Computed values

Ca2MgScSe4 (space group P2/m) was studied in r2SCAN, where its width of hyperbolic range equals 0.22 eV and its mean interband ε2 from 800 to 2500 nm equals 1.1. MgMnFeO$_{4}$ (space group #91) was studied in r2SCAN+U, where its field gradient Vzz (Mg) equals 1.33 ×10²¹ V/m², its field gradient's asymmetry (Mg) equals 0.42, its quadrupole coupling size (Mg) equals 6.40 MHz, its highest NQR line (Mg) equals 1.86 MHz, its field gradient Vzz (Mn) equals -3.82 ×10²¹ V/m² and its field gradient's asymmetry (Mn) equals 0.12. Within r2SCAN, CoAu3Sn6 (space group P21/c) is found to have a mean Bader basin volume (Co) of 14.2 Å³, a mean Bader basin volume (Au) of 24.6 Å³ and a mean Bader basin volume (Sn) of 22.7 Å³. Within r2SCAN, Ag$_{3}$F (space group #25) is found to have an energy of formation of -0.55 eV/atom. Within r2SCAN+rVV10, Sr$_{2}$IrSbN (space group #123) is found to have an absorption of a small sphere in water (400 to 700 nm) of 21 μm²/μm³ and an absorption of a small sphere in water (700 to 1350 nm) of 6.5 μm²/μm³. Within r2SCAN, Co$_{4}$IrAl$_{5}$ (space group #123) is found to have a volume of 11.8 Å³/atom. Within r2SCAN, EuThSi$_{2}$O$_{7}$ (space group #5) is found to have an energy of formation of -3.38 eV/atom. Within r2SCAN+rVV10, Tl$_{3}$BeCl$_{5}$ (space group #140) is found to have a field gradient Vzz (Be) of -0.014 ×10²¹ V/m², a field gradient's asymmetry (Be) of 0.00, a quadrupole coupling size (Be) of 0.018 MHz and a highest NQR line (Be) of 0.009 MHz.